Simulation summary

Ti in P63/mmc, isolated 0.93 nm thick (0001) slab, 4-layer slab at 300 K, current in the [11-20] direction by r2SCAN (remark: not checked against measurements; the relaxation wasn't fully converged; magnetic here, unlike the bulk, perhaps spuriously; functionals differ widely on its moments; very sensitive to the Fermi level) -> ballistic conductance divided by width (Gb/W) 5.84 G₀/nm, G_ballistic/A 0.488 ×10¹⁵ S/m², ballistic conductance per unit area relative to bulk 0.797, conductivity relative to bulk at the same constant relaxation time 0.668, percentage of ballistic conductance carried by majority-spin electrons 72 %
MoP in P-6m2, isolated 0.84 nm thick (10-10) slab, 6 atomic planes, asymmetric terminations, P-terminated upper surface with an ordered array of 9.7 O adatoms per nm², 300 K, current parallel to [0001] by RPBE on rescaled r2SCAN geometries (remark: not checked against measurements; very sensitive to the Fermi level) -> ballistic conductance per unit width at E − EF = -0.2 eV 8.18 G₀/nm, ballistic conductance per unit width at E − EF = -0.1 eV 6.26 G₀/nm, ballistic conductance per unit width at E − EF = +0.1 eV 4.01 G₀/nm, ballistic conductance per unit width at E − EF = +0.2 eV 4.22 G₀/nm
Ru in P63/mmc, isolated 1.17 nm thick (10-10) slab, 10-atomic-layer film at 300 K, current flow parallel to [0001], two Ru-terminated surfaces with a first interlayer distance of 0.78 Å as cleaved, 8.7 F adatoms per nm² in an ordered array on the upper one by PBEsol on rescaled r2SCAN geometries (remark: not checked against measurements; functionals differ widely on its moments) -> ballistic conductance per unit width at E − EF = -0.2 eV 13.7 G₀/nm, ballistic conductance per unit width at E − EF = -0.1 eV 13.6 G₀/nm, ballistic conductance per unit width at E − EF = +0.1 eV 14.3 G₀/nm, ballistic conductance per unit width at E − EF = +0.2 eV 15.9 G₀/nm
Cu in Fm-3m, free-standing 1.14 nm thick (110) film, 9 atomic layers, with 5.5 F atoms/nm² adsorbed in an ordered layer on the top face, 300 K, current along [001] by RPBE on rescaled r2SCAN geometries (remark: not checked against measurements) -> ballistic conductance divided by width (Gb/W) 11.4 G₀/nm, G_ballistic/A 0.756 ×10¹⁵ S/m², ballistic conductance per unit area relative to bulk 0.719, conductivity relative to bulk at the same constant relaxation time 0.537, G_bal/G_bal,clean along the same crystal direction 0.846
NbAs in I41md, isolated 0.69 nm thick (100) slab, 4-atomic-layer slab, ordered N adsorption on the top side at a coverage of 2.4 × 10¹⁴ atoms/cm², conduction along [001] at 300 K by RPBE on rescaled r2SCAN geometries (remark: not checked against measurements; functionals differ widely on its moments) -> ballistic conductance per unit width at E − EF = -0.2 eV 1.25 G₀/nm, ballistic conductance per unit width at E − EF = -0.1 eV 0.974 G₀/nm, ballistic conductance per unit width at E − EF = +0.1 eV 0.796 G₀/nm, ballistic conductance per unit width at E − EF = +0.2 eV 1.27 G₀/nm
OsSi in Pm-3m, isolated 1.87 nm thick (110) slab, 9-layer slab at 300 K, current in the [001] direction by RPBE on rescaled r2SCAN geometries (remark: not checked against measurements) -> ballistic conductance divided by width (Gb/W) 15.8 G₀/nm, G_ballistic/A 0.646 ×10¹⁵ S/m², ballistic conductance per unit area relative to bulk 1.42, conductivity relative to bulk at the same constant relaxation time 0.886
PdSi in Pnma, isolated 0.84 nm thick (100) slab, [001] transport at 300 K, 12 atomic layers, two Si-terminated surfaces with an as-cut outer Si–Pd interlayer distance of 0.97 Å by r2SCAN (remark: not checked against measurements) -> ballistic conductance per unit width at E − EF = -0.2 eV 3.52 G₀/nm, ballistic conductance per unit width at E − EF = -0.1 eV 3.08 G₀/nm, ballistic conductance per unit width at E − EF = +0.1 eV 3.08 G₀/nm, ballistic conductance per unit width at E − EF = +0.2 eV 4.33 G₀/nm
Re in P63/mmc, isolated 3.11 nm thick (10-10) slab, 26 atomic layers thick, both Re surface layers 0.80 Å above the subsurface layer as cut, current in the [0001] direction at 300 K by r2SCAN (remark: not checked against measurements) -> ballistic conductance per unit width at E − EF = -0.2 eV 46.8 G₀/nm, ballistic conductance per unit width at E − EF = -0.1 eV 44.2 G₀/nm, ballistic conductance per unit width at E − EF = +0.1 eV 44.0 G₀/nm, ballistic conductance per unit width at E − EF = +0.2 eV 44.3 G₀/nm
TaP in I41md, isolated 1.14 nm thick (001) slab, non-symmetric slab, 8 layers of atoms, tantalum-terminated upper face decorated with ordered nitrogen adatoms (9 nm⁻²), at 300 K, current parallel to the less resistive <100> axis in the film plane by r2SCAN (remark: not checked against measurements) -> ballistic conductance divided by width (Gb/W) 5.84 G₀/nm, G_ballistic/A 0.397 ×10¹⁵ S/m², ballistic conductance per unit area relative to bulk 7.78, conductivity relative to bulk at the same constant relaxation time 6.21
Ta2N in P-3m1, isolated 0.44 nm thick (10-10) slab, 5 atomic planes thick, tantalum outermost on each side, initially 0.89 Å from the tantalum plane beneath, conduction along [1-210] at 300 K by PBEsol on rescaled r2SCAN geometries (remark: not checked against measurements) -> ballistic conductance divided by width (Gb/W) 7.61 G₀/nm, G_ballistic/A 1.33 ×10¹⁵ S/m², ballistic conductance per unit area relative to bulk 1.93, conductivity relative to bulk at the same constant relaxation time 1.27
TaC in Fm-3m, isolated 0.63 nm thick (110) slab, 4-layer slab at 300 K, current in the [001] direction by RPBE on rescaled r2SCAN geometries (remark: not checked against measurements) -> ballistic conductance per unit width at E − EF = -0.2 eV 5.42 G₀/nm, ballistic conductance per unit width at E − EF = -0.1 eV 5.33 G₀/nm, ballistic conductance per unit width at E − EF = +0.1 eV 5.16 G₀/nm, ballistic conductance per unit width at E − EF = +0.2 eV 5.12 G₀/nm
OsAl in Pm-3m, isolated 0.42 nm thick (110) slab, 2-layer slab at 300 K, current in the [1-10] direction by RPBE on rescaled r2SCAN geometries (remark: not checked against measurements) -> ballistic conductance per unit width at E − EF = -0.2 eV 6.97 G₀/nm, ballistic conductance per unit width at E − EF = -0.1 eV 7.05 G₀/nm, ballistic conductance per unit width at E − EF = +0.1 eV 7.35 G₀/nm, ballistic conductance per unit width at E − EF = +0.2 eV 7.24 G₀/nm